Simulation summary

the reaction Ru(dmpd)2* → Ru(dmpd)* + dmpd* on Ru(0001) precovered with 5.0 O per nm² (1.59 nm² cell, dmpd: 2,4-dimethylpentadienyl) was studied in optB88-vdW//rev-vdW-DF2 (remark: the same calculation in rev-vdW-DF2 missed its lab check on clean surfaces' barriers; any barrier to entering the layer is left out; DFT didn't follow the whole path), where its transition-state energy relative to the gas-phase reactant equals -0.66 eV. CH<sub>3</sub>OH* dissociation to CH<sub>3</sub>O* and H* on the PhEt-covered Mo(321) surface (1.2 PhEt/nm²) (1.67 nm² cell, PhEt: ethylbenzene) was studied in RPBE//rev-vdW-DF2 (remark: any barrier to entering the layer is left out), where its transition-state energy relative to the gas-phase reactant equals 0.11 eV.